Calculations on C₁₄H₁₄Mn₂N₂O₁₆P₂ (space group P1̄) with r²SCAN+rVV10 yield an AFM–PM transition temperature TN of 3.5 K, a magnetic transition temperature from mean-field theory (MFT) of 8.7 K, a θCW of -8.6 K, a spin wave (SW) bandwidth WSW of 0.91 meV and a maximum spin wave speed c_max of 0.70 km s⁻¹.
Calculations on Al₄Pt₄Y₃ (space group Immm) with r2SCAN meta-GGA yield a modulus of rigidity (G) of 34.7 GPa, an elastic modulus of 95.4 GPa, a ν of 0.37, a theoretical density of 9.21 g/cm³, a bulk modulus B of 126 GPa and a Ranganathan–Ostoja-Starzewski anisotropy index of 1.9.
Calculations on AlGaPt₂Y (space group I4̄m2) with r2SCAN meta-GGA yield an electric field gradient Vzz at Al of -1.06 ×10²¹ V/m², an EFG asymmetry parameter η at the Al site of 0.00, a modulus of the aluminum nuclear quadrupole coupling e²Qq/h of 3.76 MHz and a frequency of the uppermost Al NQR line of 1.13 MHz.
Calculations on Sn₆ScCa (space group P4/mmm) with r2SCAN meta-GGA yield a L* value of 90, a CIELAB a* of -1, a CIE 1976 b* coordinate of 3 and a C*ab of 3.
Calculations on Au₄LaSr (space group Immm) with r2SCAN meta-GGA yield a heat of formation of -0.83 eV per atom.
Calculations on ordered Ga₀.₅Al₀.₅Bi (space group R3m) with HSE06 hybrid DFT yield a computed band gap Eg of 0.00 eV.
Calculations on In₅As₃S₃ (space group Pmm2) with r²SCAN+rVV10 yield a bulk elastic modulus of 37 GPa.
With r2SCAN meta-GGA, we obtain for AuNiCa₂ (space group Amm2) a 400–700 nm absorption cross section per volume of a sphere in water in the small-particle limit of 23 μm²/μm³ and a 700–1350 nm absorption cross section per volume of a sphere in water in the small-particle limit of 6.8 μm²/μm³.